First-principles data

## tetragonal GdScSi (No. 139)
r2SCAN meta-GGA results
shear elastic modulus: 52.4 GPa
modulus of elasticity: 128 GPa
lateral contraction ratio ν: 0.22
calculated density: 5.49 g/cm^3
bulk modulus under hydrostatic loading: 75.1 GPa
AU: 0.25

## Sc3RuAl2 (P4/mmm)
r2SCAN meta-GGA results
shear elastic modulus: 63.2 GPa
modulus of elasticity: 157 GPa
lateral contraction ratio ν: 0.24
calculated density: 4.39 g/cm^3
bulk modulus under hydrostatic loading: 100 GPa
AU: 0.89

## orthorhombic SmCoGa4 (No. 63)
r2SCAN meta-GGA results
shear elastic modulus: 55.1 GPa
modulus of elasticity: 139 GPa
lateral contraction ratio ν: 0.26
calculated density: 7.89 g/cm^3
bulk modulus under hydrostatic loading: 96.1 GPa
AU: 0.17

## orthorhombic AlCrS3 (No. 36)
r2SCAN+rVV10 results
shear elastic modulus: 25.7 GPa
modulus of elasticity: 65.0 GPa
lateral contraction ratio ν: 0.27
calculated density: 3.01 g/cm^3
bulk modulus under hydrostatic loading: 37.6 GPa
AU: 4.1

## rhombohedral Ti2GaC (No. 166)
r2SCAN meta-GGA results
shear elastic modulus: 105 GPa
modulus of elasticity: 255 GPa
lateral contraction ratio ν: 0.21
calculated density: 5.42 g/cm^3
bulk modulus under hydrostatic loading: 147 GPa
AU: 0.48

## orthorhombic LaPd2Cu3 (No. 65)
r2SCAN meta-GGA results
shear elastic modulus: 51.3 GPa
modulus of elasticity: 136 GPa
lateral contraction ratio ν: 0.32
calculated density: 9.08 g/cm^3
bulk modulus under hydrostatic loading: 127 GPa
AU: 0.14

## monoclinic YMnO3 (yttrium manganate) (No. 11)
r2SCAN+U results
shear elastic modulus: 71.7 GPa
modulus of elasticity: 181 GPa
lateral contraction ratio ν: 0.26
calculated density: 5.02 g/cm^3
bulk modulus under hydrostatic loading: 110 GPa
AU: 1.4
lab value: YMnO3 (hexagonal, P63cm): density = 5.14 g/cm³ (single crystal)

## orthorhombic La2NiSb (No. 62)
r2SCAN+rVV10 results
shear elastic modulus: 30.7 GPa
modulus of elasticity: 78.3 GPa
lateral contraction ratio ν: 0.28
calculated density: 6.90 g/cm^3
bulk modulus under hydrostatic loading: 57.6 GPa
AU: 0.19

## trigonal CsLiPuCl6 (No. 163)
r2SCAN+rVV10 results
shear elastic modulus: 5.6 GPa
modulus of elasticity: 14.9 GPa
lateral contraction ratio ν: 0.34
calculated density: 3.32 g/cm^3
bulk modulus under hydrostatic loading: 14.8 GPa
AU: 1.9

## Ba3Al2Sb4 (Pnma)
r2SCAN+rVV10 results
shear elastic modulus: 18.5 GPa
modulus of elasticity: 46.7 GPa
lateral contraction ratio ν: 0.26
calculated density: 5.09 g/cm^3
bulk modulus under hydrostatic loading: 32.6 GPa
AU: 0.24

## monoclinic WMo4Al (No. 12)
r2SCAN meta-GGA results
shear elastic modulus: 117 GPa
modulus of elasticity: 302 GPa
lateral contraction ratio ν: 0.29
calculated density: 10.6 g/cm^3
bulk modulus under hydrostatic loading: 243 GPa
AU: 0.03

## Sc4CoAg3 (P4/mmm)
r2SCAN meta-GGA results
shear elastic modulus: 37.4 GPa
modulus of elasticity: 98.6 GPa
lateral contraction ratio ν: 0.32
calculated density: 6.19 g/cm^3
bulk modulus under hydrostatic loading: 90.9 GPa
AU: 0.66